First-principles data

Compound, Space group, Case, Theory, Remark, Result
the reaction chain-C6* → CCCC* + C2* on Ru(0001), -, chain-C6: a chain of bare carbon atoms, optB88-vdW//rev-vdW-DF2, the same calculation in rev-vdW-DF2 missed its lab check, activation energy from the adsorbed reactant 1.36 eV
amorphous In-Ga-Zn oxide (In:Ga:Zn = 2:1:3), -, "Ga atom (with a share of the trapped electrons; neighbours O at 1.83, 1.89 and 1.95 Å; nearest metal In at 2.63 Å; 2.14 Å from the defect) at an O vacancy holding one H (charge -1; as H on metal; the missing O was bonded to 2 In, 1 Ga and 1 Zn; nearest metals In at 2.1 Å, Zn at 2.1 Å, Ga at 2.1 Å, In at 2.2 Å and Zn at 3.3 Å)", HSE06 on r2SCAN geometries, "such values missed their lab check; a learned potential made the glass; metals trap two of the electrons, and in HSE06 such forms are almost never as stable as charge +1; includes a lasting rearrangement of the glass; the sign means little, as η is near 1", C_Q (e²qQ/h) of ⁷¹Ga 19.9 MHz; EFG asymmetry parameter η 0.88
gas-phase electron-impact dissociative ionization e + W(CO)₅(NH₃) → W(CO)₅⁺ + NH₃ + 2e, -, -, PBE0-D3(BJ)//ωB97X-D3(BJ), not checked against measurements, 0 K thermochemical threshold energy 9.78 eV
ferroelectric orthorhombic HfO₂, -, "Hf-site Si (Si_Hf), charge -1, spin 1/2, about C1 symmetry, nucleus: O with 3 Hf at 2.08 to 2.14 Å, 2.6 Å from the atom with the most spin", HSE06 hybrid DFT, the electron may be partly the host's own, net p-electron spin within the atom's projector augmented-wave sphere 0.023 electrons
amorphous Ta₂O₅ surface bearing 4.7 OH groups per nm², -, "reaction O-H* + SiMe2(NMe2)2 → O-SiMe2(NMe2)* + HNMe2 (SiMe2(NMe2)2 = bis(dimethylamino)dimethylsilane), lateral cell area: 1.27 nm²", ωB97M-V//r2SCAN+rVV10, not checked against measurements; one patch of a glass that a learned potential made; the slab has a lower form, "reaction energy with the products still adsorbed, referenced to the separated reactants -2.00 eV; ΔE, separated reactants → separated products -1.19 eV; ΔE_rxn (separated reactants → separated products, surface annealed) -1.62 eV; byproduct desorption energy, E_des 0.82 eV"
"CHCHCH(ads) on Si-terminated TiSi₂(111), C54 phase", -, -, r2SCAN+rVV10//rev-vdW-DF2, the same calculation in rev-vdW-DF2 missed its lab check, formation energy w.r.t. CH₄(g) + H₂(g) 3.36 eV
tetragonal (P42/nmc) Hf0.5Zr0.5O2 with Gd on 12.5% of the cation sites and Nb on 12.5% of the cation sites, -, "stress-free, one quasi-random Hf12Zr12Gd4Nb4O64 cell", r2SCAN meta-GGA, not checked against measurements, mean optical dielectric constant 4.94
Re2Al, I4/mmm, off-center N on Re's site, r2SCAN meta-GGA, not checked against measurements, "defect formation energy relative to the lowest-energy N site at the Re-rich limit where a native defect becomes spontaneous 1.89 eV; defect formation energy relative to the lowest-energy N site at the Al-rich limit where a native defect becomes spontaneous 0.98 eV; E_f − E_f,min for N sites at mid-range chemical potentials 1.43 eV"
CH₄ adsorbed at the a-Al₂O₃ surface with an F density of 7.2 per nm², -, "adsorbed as the whole molecule, 0.90 per square nanometre", r2SCAN+rVV10, "one small patch, and a learned potential made the glass; the surface is metastable, as it has a lower form", Bader net charge on the adsorbed molecule or its fragments 0.02 e; E_vac(after adsorption) − E_vac(before adsorption) -0.32 eV
amorphous oxide with a metal composition of In:Ga:Zn = 2:1:2, -, "O atom (neighbours Ga at 1.85 Å (which has 4 O), Zn at 1.99 Å (5 O), In at 2.19 Å (6 O)), melt-quench model no. 3, without defects", r2SCAN meta-GGA, not checked against measurements; a learned potential made the glass, initial-state O 1s core-level shift (CLS) from the mean O binding energy in the defect-free film -0.52 eV
Si, -, "substitutional Te dopant (Te_Si), charge +1, spin 1/2, about Td symmetry, nucleus: Si with 4 Si at 2.35 to 2.36 Å, 5.76 Å from the atom with the most spin, mean of 12 alike", DD-PBE0 on HSE06 geometries, probably depends on the cell's size; sensitive to the k-mesh; the isotropic part lacks core polarization, isotropic hyperfine constant a(²⁹Si) -16.2 MHz; anisotropic HF interaction constant b for ²⁹Si (defined by A∥ = a + 2b) -0.27 MHz
Li2MgIn, Fm-3m, -, PBEsol + Boltzmann transport with electron-phonon scattering, the same calculation in r2SCAN missed its lab check on Hall coefficients for a constant mean free path, ordinary Hall coefficient for ω_cτ ≪ 1 at 295 K (R_H < 0 for electrons) 1.37 ×10⁻¹⁰ m³/C; phonon-limited μ_H(295 K) 15 cm²/Vs
an antiparallel bilayer of HfS2 in AbC AcB stacking, -, "under a vertical pressure of 1 GPa, sites lettered from the bottom, anions in capitals", optB86b-vdW, not checked against measurements, VBM relative to the vacuum level above -6.420 eV; energy of the conduction band bottom with the top-side vacuum level set to zero -5.305 eV
amorphous InGaZnO₄ surface bearing 6.9 OH groups per nm², -, "reaction O-[C3H9Si]* + HfCl4 → O-HfCl3* + [C3H9Si]Cl at a full inhibitor layer of (dimethylamino)trimethylsilane (bound by SiMe3(NMe2) + H* → SiC3H9* + C2H7N; 3.4 per nm²), less one molecule per cell,, lateral cell area: 1.16 nm²", HSE06-D3(BJ)//r2SCAN+rVV10, not checked against measurements; one patch of a glass that a learned potential made; the slab has a lower form, "apparent barrier (transition state vs. separated reactants) 0.45 eV; E_a from the adsorbed state 1.11 eV; reaction energy with the products still adsorbed, referenced to the separated reactants -1.17 eV"
CH₃NH₂/Mo(321) adsorption system, -, -, rev-vdW-DF2, this method missed its lab check on binding energies, "ΔG of adsorption at 200 °C and a pressure of 10 Pa, harmonic adsorbate model -0.15 eV; ΔG of adsorption at 300 °C and a pressure of 10 Pa, harmonic adsorbate model 0.08 eV; ΔG of adsorption at 400 °C and a pressure of 10 Pa, harmonic adsorbate model 0.32 eV"
Al(N(CH3)2)Cp adsorbed on Al-terminated RuAl(100), -, -, RPBE//rev-vdW-DF2, the same calculation in rev-vdW-DF2 missed its lab check, "formation energy relative to Al(s), CH₄(g), NH₃(g) and H₂(g) 8.24 eV"